DFT results

Calculations on B on Si's site next to O on N's site in β-Si3N4 [P63/m] (charge -1, spin 1/2, on the N site with 3 Si at a mean 1.74 Å, about C1 symmetry, nucleus: Si with 4 N at 1.72 to 1.76 Å, 3.1 Å from the atom with the most spin) with HSE (remark: this charge is never the stable one; the isotropic part lacks core polarization) yield a smallest-magnitude principal value of the ²⁹Si hyperfine tensor of -84.2 MHz, an intermediate-magnitude principal value of the ²⁹Si hyperfine tensor of -84.4 MHz and a ²⁹Si principal hyperfine coupling constant of largest magnitude of -96.1 MHz. Calculations on the Fe_Si defect in 4H-silicon carbide (4H polytype, charge -2, spin 2, on the hexagonal site of Si, about Cs symmetry, nucleus: Si with 4 C at 1.82 to 1.91 Å, 3.07 Å from the atom with the most spin, mean of 3 alike) with HSE (remark: sensitive to the k-mesh; the isotropic part lacks core polarization) yield a smallest-magnitude principal value of the ²⁹Si hyperfine tensor of -5.77 MHz, an intermediate-magnitude principal value of the ²⁹Si hyperfine tensor of -6.25 MHz and a ²⁹Si principal hyperfine coupling constant of largest magnitude of -7.55 MHz. With HSE, we obtain for the Cᵢ–Sb_Si complex in diamond cubic silicon (charge +2, spin 1/2, about Cs symmetry, nucleus: Si with 4 Si at 2.33 to 2.36 Å, 3.36 Å from the atom with the most spin, mean of 2 alike) (remark: the isotropic part lacks core polarization) a smallest-magnitude principal value of the ²⁹Si hyperfine tensor of -14.9 MHz, an intermediate-magnitude principal value of the ²⁹Si hyperfine tensor of -15.3 MHz and a ²⁹Si principal hyperfine coupling constant of largest magnitude of -30.7 MHz. Calculations on the V_Si–F_O complex in sinoite (disilicon dinitride oxide) (charge -1, spin 1, about C1 symmetry, nucleus: Si with 1 O at 1.62 Å and 3 N at 1.69 to 1.74 Å, 3.41 Å from the atom with the most spin) with HSE (remark: the isotropic part lacks core polarization) yield a smallest-magnitude principal value of the ²⁹Si hyperfine tensor of 15.3 MHz, an intermediate-magnitude principal value of the ²⁹Si hyperfine tensor of 17.8 MHz and a ²⁹Si principal hyperfine coupling constant of largest magnitude of 18.4 MHz.